Simulation summary

CuGd3O6(110) [P-1, no. 2], 5.9 Å film by PBEsol → magnetic moment 2.10 Bohr magnetons per atom
AgPt4(001) [C2/m, no. 12], 17.9 Å film by r²SCAN+rVV10 → electronic DOS in a window of about ±0.2 eV centered on the Fermi energy 1.373 states/eV per atom